Compound	Space group	System	Method	Theoretical band gap E_g [eV]	expt.
SnGe3	P-6m2	-2% biaxial strain in the (0001) plane	PBEsol	0.0	-
Hf3Si3N8	P-6	-	HSE06@PBE	3.6	-
theta-alumina	No. 12	-	LDA	4.4	band gap = 7.4 eV (θ)
trigonal HfZrTi2Mo8	No. 156	-	PBEsol	0.0	-
Hf3O	P312	on the lattice of Ti3O	PBE	0.0	-
trigonal Sn2Si6C7Ge	No. 156	(0001) plane strained biaxially by +2.4%, remaining dimensions unchanged	LDA	0.0	-
cadmium iodide	-	free-standing 2D crystal, under an in-plane biaxial strain of +2.25%	HSE06	3.6	-
orthorhombic BaSrPdO3	No. 44	-	HSE06@PBE	2.1	-